DFT results

formula  space group  system  functional  remark  result  lab value
rhombohedral Cd<sub>2</sub>PI  R3m, rhombohedral  -1% biaxial strain parallel to (0001)  PBE+D3(BJ)  -  cell volume per atom 30.7 Å³/atom  -
rhombohedral HfSiC<sub>2</sub>  R3m, rhombohedral  ε_[1-100] = +1%, uniaxial  PBEsol  doubtful  average electron effective mass 0.46 mₑ  -
monoclinic PbSi<sub>2</sub>  C2/m, monoclinic  ε<sub>biax</sub> = +1.6% in the (001) plane, all other strains zero  PBE  -  average distance from each atom to its closest neighbor 2.492 Å; d<sub>min</sub>(Pb–first shell) 2.707 Å; first-shell Pb bond distance (max.) 3.025 Å  -
Ga2AlAs3  P3m1  on the lattice of Ga2AlP3  LDA  -  lowest q = 0 optical phonon frequency ν<sub>opt</sub> (minus sign if imaginary) 46.61 1/cm; average ε<sub>∞</sub> 10.87  -
monoclinic Rh<sub>2</sub>NiCu  Cm, monoclinic  -  PET-OMat-S (machine-learned potential)  without LO-TO splitting  top zone-centre optical mode 265 1/cm  -
rock-salt InSe  Fm-3m, cubic  -  PBE  -  B<sub>0</sub> 50 GPa  bulk modulus 51.2 GPa (rock-salt, high-pressure phase, equation of state extrapolated to zero pressure, powder XRD)
orthorhombic Fe<sub>2</sub>Co<sub>3</sub>Ni<sub>3</sub>  Pmmm, orthorhombic  -  MEAM (force field)  -  cell volume per atom 11.3 Å³/atom  -
orthorhombic Ba<sub>3</sub>HfZr<sub>2</sub>O<sub>9</sub>  Cmm2, orthorhombic  in the unit cell of Ba<sub>3</sub>HfTi<sub>2</sub>O<sub>9</sub>  PBEsol  -  average distance from each atom to its closest neighbor 2.179 Å; Zr-site bond length averaged over the 5 nearest neighbours 2.021 Å  -
trigonal InGaAlN<sub>3</sub>  P3m1, trigonal  -  PBE+D3(BJ)  -  average electron effective mass 0.15 mₑ  -
tetragonal Sc<sub>2</sub>TaVO<sub>8</sub>  I-4, tetragonal  -1.5% biaxial strain parallel to (001)  r2SCAN  -  cell volume per atom 10.5 Å³/atom  -
rhombohedral Li<sub>2</sub>GeMoO<sub>6</sub>  R-3, rhombohedral  [11-20], [1-100] shear strain component = +1.5%  optB88-vdW  -  strain energy E<sub>s</sub> 0.764 meV atom⁻¹; shear stress component 1.666 GPa  -
rhombohedral PdBr<sub>2</sub>  R-3m, rhombohedral  -  LDA  doubtful: the cell is unstable against strain in DFT  shear modulus (VRH average) 12.05 GPa; Young's modulus (Voigt–Reuss–Hill average) 33.46 GPa; elastic stiffness c11 70.51 GPa; elastic stiffness c12 43.99 GPa; elastic stiffness c13 38.25 GPa; elastic stiffness c33 67.99 GPa  -